Simulation summary

Compound; Space group; Functional; Crystal density [g cm⁻³]; ⟨dNN⟩ [Å]; a-axis length [Å]; Unit-cell parameter b [Å]; Unit cell dimension c [Å]; Average distance from the Si site to its 4 nearest neighbors [Å]
Hf2ZrSiO8; Amm2; PBEsol; 7.832; 1.906; 3.640; 6.571; 10.71; 1.820